Computed values

r²SCAN+rVV10 run on antipolar orthorhombic (Pbca) Hf0.5Zr0.5O2 doped with 6.25 cat.% Mn, charge-compensated by oxygen vacancies on 3.12% of the O sites, zero pressure, one Hf15Zr15Mn2O62 SQS finished: volume/cation = 33.33 Å^3, spin-only net moment per cell, calculation started from ferromagnetic alignment = 10 μ_B
r2SCAN run on underdense amorphous InGaZnO4 of density 5.24 g/cm³, In atom (bonded to 4 O; to 5 O without the defect; 2.39 Å from the defect) at an O vacancy (charge +2; the missing O was bonded to 2 In and 2 Zn; nearest metals In at 2.4 Å, Zn at 2.4 Å, Zn at 2.5 Å, In at 2.7 Å and Ga at 3.4 Å) (remark: not checked against measurements; a learned potential made the glass; without the cell's charged background, about 0.2 eV higher per unit of positive charge; with the core hole its sign may differ) finished: initial-state In 1s core-level binding energy shift relative to the In average in the defect-free film = 0.45 eV, initial-state chemical shift of the In 1s XPS binding energy from the same atom's defect-free value = 0.52 eV
HISS run on diamond cubic Si in Fd-3m, Se on Si's site next to a vacancy of Si, net spin 1 μB at charge +1 and 2 μB at charge 0 (remark: the spin is unsure) finished: mass-weighted atomic displacement between the relaxed +1 and 0 charge states = 3.72 amu^½ Å, peak atomic displacement for the +1/0 charge-state pair = 0.30 Å
scalar-relativistic r²SCAN run on free pair of neutral iridium and mercury atoms, for the lowest-energy unrestricted determinant found finished: ⟨S²⟩ value at R = 1.6 Å = 0.78, ⟨S²⟩ value at R = 1.8 Å = 0.80, ⟨S²⟩ value at R = 2 Å = 0.90, ⟨S²⟩ value at R = 2.2 Å = 3.77, ⟨S²⟩ value at R = 2.4 Å = 3.77, ⟨S²⟩ value at R = 2.6 Å = 3.77
r²SCAN+rVV10 with HSE06 band edges run on wurtzite CdSe in P63mc, As on Cd's site, with the pure elements as reservoirs (remark: not checked against measurements) finished: E_form (EF at midgap) = 2.19 eV, most stable charge state with the Fermi level at midgap = 1 e
HSE06 run on germanium-I, germanium vacancy, at the measured lattice, charge -2, spin 1, about C3v symmetry, nucleus: Ge with 4 Ge at 2.45 to 2.47 Å, 4.27 Å from the atom with the most spin, mean of 6 alike (remark: the ground state is unsure; probably depends on the cell's size; sensitive to the k-mesh; the isotropic part lacks core polarization) finished: isotropic component of the germanium-73 hyperfine tensor = -3.55 MHz, anisotropic ⁷³Ge hyperfine coupling constant b (A∥ = a + 2b) = -1.10 MHz
PBE0-D3(BJ) on r²SCAN+rVV10 geometries run on normal-density amorphous SiO2 generated by bond switching, one He atom, most favorable site in one cell, center to nearest glass atom 3.1 Å before insertion, shortest contact after insertion 3.11 Å for He–O (remark: not checked against measurements; the glass is a bond-switching model) finished: E(host + dissolved gas) − E(host) − E(free gas) = -0.06 eV
LAK run on YPt2B in P6222, r2SCAN structure finished: (ρ₀λ)_a, constant mean free path = 80.9 ×10⁻¹⁶ Ω m², product of bulk resistivity and electron mean free path for current along c, with constant mean free path = 44.8 ×10⁻¹⁶ Ω m², ratio λ/⟨σ⟩ of mean free path to direction-averaged conductivity (constant λ) = 63.8 ×10⁻¹⁶ Ω m²
HSE06-D3(BJ)//r²SCAN+rVV10 run on InF3(s) in R-3c, etch reaction InF3(s) + Hhfac(g) → InF2(hfac)(g) + HF(g) (remark: only r2SCAN+rVV10 has a lab check's verdict) finished: overall reaction energy, normalised to the number of atoms removed = 2.53 eV
r²SCAN+rVV10 run on fluorinated α-Al2O3(0001), with 15.3 bridging F per nm², etch step *AlF3 + HCl(g) → *AlF3-Cl + H (on 1 O) (HCl splitting its H-Cl bond), simulation cell with a 1.37 nm² cross-section parallel to the surface (remark: not checked against measurements; a surface atom is also pulled from its site; the reacting atom has left the lattice) finished: ΔE_rxn (separated reactants → product) = 0.51 eV
PBEsol run on ZrSi2 in Cmcm, B on Si's site, the 4c Si site whose nearest neighbor is Si at 2.60 Å (remark: not checked against measurements) finished: defect formation energy relative to the lowest-energy B site at the Zr-rich limit where a native defect becomes spontaneous = 1.22 eV, defect formation energy relative to the lowest-energy B site at the Si-rich limit where a native defect becomes spontaneous = 1.22 eV, formation energy above that of the most favorable B site, for chemical potentials at the middle of their allowed range = 1.22 eV
r2SCAN run on amorphous oxide with a metal composition of In:Ga:Zn = 3:2:1, Zn atom (neighbours O at 1.92, 2.00, 2.01 and 2.05 Å; nearest metal Ga at 2.99 Å; 2.05 Å from the defect) at an O vacancy holding one H (charge 0; as H on metal; the missing O was bonded to 1 Ga and 3 Zn; nearest metals Zn at 1.7 Å, Ga at 1.8 Å, Zn at 2.0 Å, In at 3.2 Å and Ga at 3.5 Å) (remark: a learned potential made the glass; this form is never the stable one in HSE06) finished: s-channel spin population in the atom's projector augmented-wave sphere = -0.002 electrons, on-site p spin magnetisation within the PAW radius = -0.001 electrons, d contribution to the atomic spin moment inside the PAW sphere = 0.006 electrons
rev-vdW-DF2//r²SCAN+rVV10 run on bare (111) face of copper, (cyclopentadienyl)tris(dimethylamido)hafnium adsorbed on a full inhibitor layer of pyrrole (bound by pyrrole → C4H4N* + ½ H2; 4.0 per nm²), less one molecule per cell,, cell footprint 1.48 nm² (remark: not checked against measurements) finished: adsorption energy for molecular (undissociated) adsorption, negative if favourable = -0.95 eV
PBE0-D3(BJ)/SMD//B3LYP-D4 run on aqueous cleavage of the Si-B bond of Si(OH)3-BH3⁻ (a cluster model of boron-doped silicon) by HF2⁻, direct mechanism with no adduct intermediate, 3 additional explicit waters, etchant concentration 1 mol/L (remark: this method missed its lab check; continuum solvation is poor at so high a charge) finished: effective activation Gibbs energy at 25 °C (maximum rise above the lowest preceding minimum, reactants included) = 96.6 kJ/mol, log10 of the reaction rate per bond in 1/s from the Eyring equation at 25 °C with 1 M etchant = -4.1
transition-state theory on HSE06-D3(BJ)//r²SCAN+rVV10 run on amorphous Si3N4, surface groups: 4.3 NH2/nm² + 4.3 NH/nm², reaction N-H* + HfCl4 → N-HfCl3* + HCl at a full inhibitor layer of 2,2,6,6-tetramethyl-3,5-heptanedione (enol) (bound by Hthd + NH2* → C11H19O2* + NH3; 1.7 per nm²), 10 Pa gas pressure, 1.16 nm² cell (remark: not checked against measurements; a higher saddle may lie on the way; its edge-sharing tetrahedra may be unusually reactive; one patch of a glass that a learned potential made; the slab has a lower form; with estimated vibrations) finished: log10 of the net rate per site in s⁻¹ at 150 °C, for this reaction in the absence of competing ones = -26.4, log10 of the net rate per site in s⁻¹ at 250 °C, for this reaction in the absence of competing ones = -21.7, log10 of the net rate per site in s⁻¹ at 350 °C, for this reaction in the absence of competing ones = -18.5
scalar-relativistic r²SCAN run on free pair of neutral zirconium and technetium atoms, for the lowest-energy unrestricted determinant found finished: 2M_S at R = 0.3 Å = 1, 2M_S at R = 0.35 Å = 1, 2M_S at R = 0.5 Å = 1, 2M_S at R = 0.6 Å = 1, 2M_S at R = 0.7 Å = 1, 2M_S at R = 0.8 Å = 1
a mean-field microkinetic model on optB88-vdW//rev-vdW-DF2 (worse than guessing on published processes) run on thermal ALD of WSi2 on Si-terminated tetragonal WSi2(112) from W((CH3)3CN)2(N(CH3)2)2, then SiCl4, then H2, doses: 10 Pa for 2 s then 100 Pa for 10 s then 100 Pa for 10 s, with 5 s purges (remark: this model missed its lab check; growth from the precursor alone may be false; the model has no sink for the precursor's carbon, so any that stays limits growth; some by-products' volatility is assumed; saturation is unsure, as dense layers rebuild the surface; no growth of WSi2, with solid Si3N4 favoured; that may be false, as this functional puts deposition too far uphill; not yet steady) finished: net number of Si atoms deposited per unit area per cycle at 300 °C = 0.00 atoms/nm², net number of W atoms deposited per unit area per cycle at 300 °C = 0.0077 atoms/nm², net number of Si atoms deposited per unit area per cycle at 400 °C = -0.021 atoms/nm², net number of W atoms deposited per unit area per cycle at 400 °C = 0.00 atoms/nm²
ωB97X-D3(BJ) run on gas-phase ligand exchange Ti(CH3)2Cp2 + AlH3 → TiH(CH3)Cp2 + AlH2(CH3) finished: Ti-H distance (new bond, first product) = 1.68 Å, MBO of the newly formed Ti–H bond in product 1 = 0.90, Hirshfeld charge q(Ti) in the first product = 0.29 e, r_Al–C (new bond in product 2) = 1.95 Å, Mayer bond order of the new Al-C bond in the second product = 1.07, Hirshfeld partial charge q(Al) in the second product = 0.52 e
ωB97X-D3(BJ) run on gaseous GeFBr2⁺, singlet, cation of: dibromofluorogermyl radical finished: Ge–F interatomic distance = 1.678 Å, centre-to-ligand Ge–Br distance = 2.173 Å, bond angle ∠(Br–Ge–Br) = 128 deg, Br–Ge–F angle = 116 deg
r²SCAN+rVV10 on rescaled r²SCAN geometries run on NiAl (nickel monoaluminide) in Pm-3m, interstitial nitrogen, energetically most favorable site, gaseous N2 as the N reservoir (remark: not checked against measurements) finished: dissolution energy neglecting zero-point vibrations = 1.39 eV, ZPE-corrected solution energy (ZPE from r2SCAN) = 1.42 eV
RPBE//rev-vdW-DF2 run on TaH adsorbed on N-terminated ε-TaN(10-11) (remark: the same calculation in rev-vdW-DF2 missed its lab check) finished: formation energy with respect to solid Ta and gas-phase H2 = 0.71 eV
optB88-vdW//rev-vdW-DF2 run on Sc7P3 in P6_3mc (remark: not checked against measurements) finished: formation energy per atom (from solid Sc and black phosphorus) = -1.01 eV per atom
transition-state theory on HSE06-D3(BJ)//r²SCAN+rVV10 run on hydroxylated m-ZrO2(-111) surface (4.5 bridging OH/nm²), MoO2Cl2 adsorbed on a full inhibitor layer of ethanol (bound by EtOH + OH* → C2H5O* + H2O; 4.5 per nm²), cell footprint 1.33 nm² (remark: not checked against measurements; with estimated vibrations) finished: Arrhenius activation energy of molecular desorption at 400 °C = 2.01 eV, 250 °C rate constant for desorption as the intact molecule, as log10(k/s⁻¹) = -0.7, 400 °C rate constant for desorption as the intact molecule, as log10(k/s⁻¹) = 3.6, 550 °C rate constant for desorption as the intact molecule, as log10(k/s⁻¹) = 6.3
CCSD(T)//ωB97X-D3(BJ) run on the gas-phase ion-pair formation e⁻ + SMe → CH3⁺ + S⁻ + e⁻, parent molecule: methanethiyl radical (remark: not checked against measurements) finished: thermochemical threshold at 0 K = 10.80 eV
a collision-limit estimate on ωB97M-V//PBE0-D3(BJ) run on gas-phase reaction Fe(CO)4(OH2) → Fe(CO)3(OH2) + CO (remark: not checked against measurements; unsure, as CCSD(T) disagrees; a ground state's spin is unsure) finished: log10 of the upper limit to the high-pressure-limit rate constant (s⁻¹) at 200 °C = 10.3, log10 of the upper limit to the high-pressure-limit rate constant (s⁻¹) at 300 °C = 11.9, log10 of the upper limit to the high-pressure-limit rate constant (s⁻¹) at 400 °C = 13.0
PBEsol ΔSCF on r²SCAN+rVV10 geometries run on hydroxylated (-111) face of monoclinic-phase HfO2 bearing 2.3 terminal and 2.3 bridging OH groups per square nanometer, N atom (in C6H17HfN2; bonded to 2 C and Hf, and to Hf of the surface) of the adsorbed product of the step O-Hf(NEtMe)3* → O-HfH(NEtMe)2* + MeN=CHMe (earlier: Hf(NEtMe)4 binds at O-H and loses NEtMe as HNEtMe), surface coverage 0.76 nm⁻² (remark: its lab check passed, but had no case like this; the product may have lower forms) finished: nitrogen 1s ionisation energy referred to the adsorbate-free surface's vacuum level after calibration against a single measured line = 403.12 eV
r²SCAN ΔSCF on r²SCAN+rVV10 geometries run on adsorbate-free Rh (111) facet, C atom (in C4MoO4; bonded to O and Mo; one of 2 alike) of reacted Mo(CO)6 (split into C4MoO4 (on Rh) and 2 × CO (on Rh)), surface coverage 1.01 nm⁻² (remark: not checked against measurements; other products may be lower) finished: C 1s core-level shift (work function of the adsorbate-free surface added) with respect to C bound to O and Mo in gaseous molybdenum hexacarbonyl = -3.16 eV, initial-state part of the C 1s shift (relative to C bonded to O and Mo in gaseous hexacarbonylmolybdenum, after adding the adsorbate-free surface's work function) = -0.53 eV, final-state (screening) part of the C 1s shift (relative to C bonded to O and Mo in gaseous hexacarbonylmolybdenum, after adding the adsorbate-free surface's work function) = -2.63 eV
r2SCAN run on Hg segregated to a substitutional site at the Σ5 (210)[001] STGB in fcc Al, 0 K tensile test normal to the grain boundary with no lateral cell relaxation, one Hg atom for every 0.18 nm² of boundary, 32-site bicrystal model measuring 4.0 Å in its narrowest direction with a boundary every 15 Å finished: mean lateral stress (at the highest normal stress, tension positive) = 4.0 GPa, shear stress on the boundary plane (at the highest normal stress) = 0.0 GPa
r2SCAN run on amorphous gallium-zinc oxide (1:2 Ga:Zn), Zn atom (bonded to 4 O at 1.93 to 2.20 Å), melt-quench model no. 2, without defects (remark: such values missed their lab check; a learned potential made the glass) finished: electric quadrupole interaction constant C_Q(⁶⁷Zn) = 29.9 MHz, electric field gradient asymmetry parameter = 0.60
RPBE//rev-vdW-DF2 run on Co3O4 (tricobalt tetraoxide) in Fd-3m (remark: open d shells are described poorly without a U; only collinear orders in a small cell were searched) finished: total magnetization per formula unit = 0.00 μ_B, maximum local magnetic moment = 2.32 μ_B; vs observed: ordered moment 3.25 μB (for Co, 4.2 K, Co2+ site)
r2SCAN run on H_i in a-In-Zn-O (In:Zn = 1:1), +1 charge state, OH with O bonded to Zn (2.06 Å) and In×2 (2.28/2.29 Å), d(H···O) = 2.28 Å to the next O (remark: a learned potential made the glass; this method's wavenumbers just missed their lab check) finished: harmonic O-H stretching frequency = 3632 1/cm, oxygen–hydrogen bond length = 0.972 Å, q_Bader(H) = 0.58 e
RPBE//rev-vdW-DF2 run on the reaction Ru(chd)(CO)3* → Ru(CO)3* + chd* on Ru(0001) precovered with 1.3 chd per nm², 1.59 nm² cell, chd: 1,3-cyclohexadiene (remark: the search may have missed a lower arrangement of the layer) finished: ETS − EIS, with the adsorbed reactant as initial state = 1.59 eV, apparent activation energy relative to the gas-phase reactant = 0.75 eV